PBEsol run on HfNbMn4 [P63mc] (remark: the magnetic order is undecided) finished: net magnetic moment μ = 0.23 Bohr magnetons per atom
r2SCAN+U run on NiVF4 [Pmna] finished: volumetric mass density = 3.46 g/cm^3, formation energy with respect to competing phases = 372 meV per atom